First-principles data

Compound & Case & Method & Remark & Result \\
\hline
diamond (Fd-3m) with Ge on 3.12% of the C sites (5.5×10²¹ cm⁻³) & periodic array of neutral dopants, at the undoped r2SCAN lattice, no spin-orbit coupling & HSE06 on r2SCAN geometries & not checked against measurements & energy shift of the top of the valence band on doping, with the cores of the host atoms lined up 0.342 eV; remaining spectral weight at the top of the valence band 85 %; proportion of the VBM wavefunction residing on Ge 9.2 %; host-core-aligned shift of the conduction band minimum (CBM) with doping -0.021 eV; retained spectral weight at the conduction band minimum (CBM) 93 %; fraction of the conduction band edge state on germanium 8.3 % \\
R3m InGaZnO$_4$ with 11.1% of the Zn atoms replaced by Sc (1.4×10²¹ cm⁻³) & layered Ga/Zn ordering, periodically repeated neutral impurities, r2SCAN lattice of the pure host crystal, spin-orbit coupling not included & TASK on r2SCAN geometries & not checked against measurements & energy shift of the top of the valence band on doping, with the cores of the host atoms lined up -0.180 eV; remaining spectral weight at the top of the valence band 79 %; proportion of the VBM wavefunction residing on Sc 0.6 %; host-core-aligned shift of the conduction band minimum (CBM) with doping -0.026 eV; retained spectral weight at the conduction band minimum (CBM) 99 %; fraction of the conduction band edge state on scandium 0.6 % \\